DFT results

amorphous InGaZnO4, Zn atom (bonded to 4 O; 3.59 Å from the defect) at an O vacancy (charge 0; the missing O was bonded to 3 In and 1 Ga; nearest metals In at 1.9 Å, In at 2.0 Å, In at 2.5 Å, Ga at 2.5 Å and Ga at 2.9 Å) by r²SCAN (remark: such values missed their lab check; a learned potential made the glass) -> ⁶⁷Zn quadrupolar coupling constant C_Q 23.4 MHz, EFG tensor asymmetry 0.45